- film of ScB2(0001) on ilmenite-type CaSnO3(0001): r2SCAN+rVV10 (remark: this method failed a lab check: work of separation) work of separation W_sep 4.24 J/m²
- TiGa3 on top of Si(100): r2SCAN with HSE06 band edges (remark: this method failed its lab check) φBn 0.19 eV, φBp 0.93 eV
- ScGa3 on top of GaN(10-10): DFT-r2SCAN interfacial energy per unit area (γ_int) 0.37 J/m²
- SrZrO3–Ba0.5Sr0.5ZrO3 heterointerface, coherently strained to (001)-oriented SrZrO3: a dielectric-dependent hybrid+SOC (remark: this method failed a lab check: barrier for electrons) conduction band offset Ec(Ba0.5Sr0.5ZrO3) − Ec(SrZrO3) -0.379 eV
- film of Mo(110) on RuAl2(001): r2SCAN+rVV10 closest atomic contact across the interface 2.50 Å, interfacial dipole energy 0.21 eV
- Pnma NiGe(001) on R-3m Bi2Se3(0001): r2SCAN+rVV10 (remark: this method failed a lab check: work of separation) work of separation W_sep 0.56 J/m²
- amorphous Al0.6Y0.4O1.5 on 4H-SiC: dielectric-dependent PBE0 (remark: a learned potential made the glass) computed insulator band gap 6.635 eV
- film of InTe(111) on RbNdSe2(0001): r2SCAN+rVV10 closest atomic contact across the interface 3.78 Å, interfacial dipole energy 2.87 eV